Relaxed structures from a DFT study of the aqueous cleavage of the Si-Cl bond of Si(SiH3)3-Cl (a cluster model of silicon after a halogen's etch) by HF2⁻; 4 further explicit waters

They can include metastable forms and fragments. Learned potentials proposed many of the starting structures.

The reactants' complex (1 Cl, 2 F, 18 H, 4 O and 4 Si atoms, charge -1, singlet), relaxed in B3LYP-D4 in a continuum of water:
29
pbc="F F F"
Si 0.702 -1.506 2.427
Si 1.568 -1.694 0.256
Si 2.635 0.214 -0.591
Si 0.22 -2.838 -1.283
Cl 3.304 -2.987 0.502
F -0.602 -0.324 0.022
F -2.798 -0.854 0.674
O -0.637 3.489 -1.341
O -3.089 1.664 2.002
O -1.025 0.947 -2.304
O -0.479 2.182 1.132
H -0.62 -2.177 2.519
H 0.55 -0.083 2.818
H 1.62 -2.159 3.399
H 1.706 1.31 -0.953
H 3.6 0.715 0.425
H 3.406 -0.179 -1.802
H -1.071 -3.236 -0.666
H -0.052 -1.987 -2.47
H 0.908 -4.072 -1.752
H -1.844 -0.652 0.389
H 0.231 3.815 -1.623
H -0.737 2.61 -1.786
H -2.184 1.951 1.739
H -3.16 0.776 1.604
H -0.837 0.433 -1.483
H -0.377 0.629 -2.95
H -0.513 2.742 0.324
H -0.425 1.269 0.776

The products' complex (1 Cl, 2 F, 18 H, 4 O and 4 Si atoms, charge -1, singlet), relaxed in B3LYP-D4 in a continuum of water:
29
pbc="F F F"
Si -1.138 -1.652 2.783
Si -2.365 0.084 1.785
Si -3.878 -0.611 0.128
Si -1.1 1.974 1.205
Cl -0.615 -0.91 -0.402
F -3.354 0.632 3.029
F 3.56 -1.811 -1.318
O 0.849 1.165 -2.363
O 2.396 -0.598 0.38
O 2.629 -0.576 -3.588
O 2.664 1.941 -0.477
H -1.377 -2.958 2.118
H -1.567 -1.795 4.206
H 0.32 -1.371 2.79
H -3.754 -2.061 -0.167
H -3.709 0.155 -1.133
H -5.273 -0.375 0.606
H -1.537 3.13 2.044
H -1.293 2.363 -0.215
H 0.348 1.77 1.459
H 3.052 -1.29 -0.563
H 0.301 0.574 -1.803
H 1.439 0.546 -2.857
H 2.538 0.367 0.165
H 1.43 -0.742 0.223
H 2.985 -1.081 -2.826
H 2.204 -1.24 -4.152
H 1.983 1.785 -1.184
H 2.259 2.583 0.127

An intermediate (1 Cl, 2 F, 18 H, 4 O and 4 Si atoms, charge -1, singlet), relaxed in B3LYP-D4 in a continuum of water:
29
pbc="F F F"
Si -1.562 -2.493 0.944
Si 0.537 -1.943 0.071
Si 1.999 -3.714 -0.371
Si 1.499 0.055 0.814
Cl 1.223 -2.635 2.59
F 0.088 -1.492 -1.54
F -0.561 2.453 -2.915
O -1.629 0.613 -1.845
O 0.774 3.962 -1.086
O -0.596 3.47 1.239
O -2.205 1.359 0.642
H -2.62 -2.369 -0.104
H -1.939 -1.56 2.041
H -1.615 -3.885 1.458
H 3.364 -3.434 0.145
H 1.513 -4.985 0.226
H 2.126 -3.943 -1.843
H 2.928 -0.14 1.176
H 1.46 1.093 -0.259
H 0.783 0.611 1.99
H -1.025 1.635 -2.439
H -1.017 -0.152 -1.801
H -1.833 0.855 -0.894
H 0.327 3.414 -1.77
H 1.665 3.587 -1.016
H 0.055 3.2 1.905
H -0.066 3.65 0.423
H -1.605 2.107 0.898
H -2.071 0.681 1.322
